DFT results

BaAuSbSe₃ in P2₁/m, No. 11 | r2SCAN+rVV10 | per-atom electron population of the occupied Sb(5p) states: 2.4 | per-atom electron population of the occupied Se(4p) states: 4.8 | barycentre of the filled part of the Se 4p band referenced to the valence band edge E_v: -2.89 eV
YCu₂Sb₂O₄S₂ in I4/mmm, No. 139 | r2SCAN+rVV10 | per-atom electron population of the occupied Sb(5p) states: 1.5 | DOS-weighted average of E − E_F over occupied Sb 5p states: -5.20 eV | per-atom electron population of the occupied O(2p) states: 5.0 | DOS-weighted average of E − E_F over occupied O 2p states: -4.62 eV | per-atom electron population of the occupied S(3p) states: 4.9 | DOS-weighted average of E − E_F over occupied S 3p states: -3.55 eV
Ir₅Sn₆Bi in I4mm, No. 107 | DFT-r2SCAN | per-atom electron population of the occupied Bi(6s) states: 1.8 | DOS-weighted average of E − E_F over occupied Bi 6s states: -11.69 eV | per-atom electron population of the occupied Bi(6p) states: 3.2 | DOS-weighted average of E − E_F over occupied Bi 6p states: -3.94 eV
CsYMo₂O₈ in P2/c, No. 13 | DFT-r2SCAN | per-atom electron population of the occupied O(2p) states: 4.8 | barycentre of the filled part of the O 2p band referenced to the valence band edge E_v: -2.02 eV
NdPuN2I in P21/m | DFT-r2SCAN | per-atom electron population of the occupied N(2p) states: 3.8 | barycentre of the filled part of the N 2p band referenced to the valence band edge E_v: -2.55 eV | per-atom electron population of the occupied I(5p) states: 5.3 | barycentre of the filled part of the I 5p band referenced to the valence band edge E_v: -3.78 eV
C₁₄H₁₇NO₂ in P2₁, No. 4 | r2SCAN+rVV10 | per-atom electron population of the occupied N(2p) states: 3.5 | barycentre of the filled part of the N 2p band referenced to the valence band edge E_v: -4.79 eV
Fe₇SnN₂ in P4/mmm, No. 123 | DFT-r2SCAN | per-atom electron population of the occupied Fe(3d) states: 6.7 | DOS-weighted average of E − E_F over occupied Fe 3d states: -2.95 eV | per-atom electron population of the occupied Sn(5s) states: 1.6 | DOS-weighted average of E − E_F over occupied Sn 5s states: -8.48 eV | per-atom electron population of the occupied Sn(5p) states: 3.1 | DOS-weighted average of E − E_F over occupied Sn 5p states: -4.36 eV
Ba₂NiPtO₆ in P3̄m1, No. 164 | r2SCAN+U | per-atom electron population of the occupied Ba(5p) states: 5.9 | barycentre of the filled part of the Ba 5p band referenced to the valence band edge E_v: -11.29 eV | per-atom electron population of the occupied Ni(3d) states: 8.0 | barycentre of the filled part of the Ni 3d band referenced to the valence band edge E_v: -3.99 eV | per-atom electron population of the occupied Pt(5d) states: 7.6 | barycentre of the filled part of the Pt 5d band referenced to the valence band edge E_v: -3.64 eV
MgIn2F8 in C2/m | DFT-r2SCAN | per-atom electron population of the occupied In(5s) states: 0.4 | barycentre of the filled part of the In 5s band referenced to the valence band edge E_v: -4.39 eV | per-atom electron population of the occupied In(5p) states: 0.5 | barycentre of the filled part of the In 5p band referenced to the valence band edge E_v: -2.75 eV | per-atom electron population of the occupied F(2p) states: 5.7 | barycentre of the filled part of the F 2p band referenced to the valence band edge E_v: -1.60 eV
Sr₃Ca₁₂Ag in P4/mmm, No. 123 | DFT-r2SCAN | per-atom electron population of the occupied Ag(4d) states: 9.9 | DOS-weighted average of E − E_F over occupied Ag 4d states: -4.38 eV
Gd2GeO4(CO3) in P-1 | DFT-r2SCAN | per-atom electron population of the occupied Gd(5d) states: 1.1 | barycentre of the filled part of the Gd 5d band referenced to the valence band edge E_v: -3.28 eV | per-atom electron population of the occupied Gd(4f) states: 7.1 | barycentre of the filled part of the Gd 4f band referenced to the valence band edge E_v: -2.71 eV | per-atom electron population of the occupied Ge(4s) states: 0.5 | barycentre of the filled part of the Ge 4s band referenced to the valence band edge E_v: -6.93 eV
SrIrZnSn in R3m, No. 160 | DFT-r2SCAN | per-atom electron population of the occupied Ir(5d) states: 8.5 | DOS-weighted average of E − E_F over occupied Ir 5d states: -2.23 eV | per-atom electron population of the occupied Zn(3d) states: 10 | DOS-weighted average of E − E_F over occupied Zn 3d states: -7.28 eV | per-atom electron population of the occupied Sn(5s) states: 1.6 | DOS-weighted average of E − E_F over occupied Sn 5s states: -7.68 eV